Simulation summary

## Rh<sub>2</sub>MnLu (Pmmm, No. 47)
PBEsol results
calculated energy band gap: 0.0 eV

## VO (I-4m2, No. 119)
r2SCAN+SOC results
calculated energy band gap: 0.0 eV

## Al4PAsSb2 (Cm), -3% uniaxial strain along [001]
r2SCAN results
calculated energy band gap: 1.2 eV

## Cu<sub>3</sub>La<sub>3</sub>Sb<sub>4</sub> (I-43d, No. 220), +0.75% biaxial strain in the (110) plane
HSE06 results
calculated energy band gap: 0.5 eV

## BiCu<sub>6</sub>SbSe<sub>8</sub> (Amm2, No. 38), +3.6% biaxial strain in the (001) plane
HSE06 results
calculated energy band gap: 0.0 eV

## YZnSn (P63/mmc), +1% biaxial strain in the (0001) plane, other dimensions held
r2SCAN results
calculated energy band gap: 0.0 eV

## Zn<sub>6</sub>Se<sub>4</sub>TeS (C222, No. 21)
HSE06 results
calculated energy band gap: 2.3 eV

## Pd<sub>2</sub>SrAsP<sub>3</sub> (Imm2, No. 44), -1.6% biaxial strain in the (010) plane
PBEsol results
calculated energy band gap: 0.0 eV

## Si<sub>3</sub>C<sub>2</sub>Sn (P3m1, No. 156), +0.75% biaxial strain in the (0001) plane
BEEF-vdW results
calculated energy band gap: 0.0 eV

## C<sub>16</sub>H<sub>20</sub>S<sub>2</sub> (P-1, No. 2), at 1 GPa
DSH results
calculated energy band gap: 4.5 eV

## CdYAsO (P4/nmm, No. 129)
PBEsol results
calculated energy band gap: 0.9 eV

## GaInCo<sub>2</sub>Ir<sub>2</sub>Hf<sub>2</sub> (P-4m2, No. 115), P-4m2 order with 67% unlike pairs
PBEsol results
calculated energy band gap: 0.0 eV

## Sb<sub>4</sub>S<sub>3</sub>Se<sub>2</sub>Te (P3m1, No. 156), -1.5% uniaxial strain along [1-100]
HSE06+D3 results
calculated energy band gap: 0.7 eV

## W<sub>2</sub>ZnY<sub>2</sub>Pb<sub>2</sub>O<sub>12</sub> (R-3, No. 148)
HSE06 results
calculated energy band gap: 3.7 eV

## ZnV<sub>8</sub> (I4/mmm, No. 139), -0.5% uniaxial strain along [100]
BEEF-vdW results
calculated energy band gap: 0.0 eV

## BaBiO3 (Pm-3m), at 6 GPa
HSE12 results
calculated energy band gap: 0.0 eV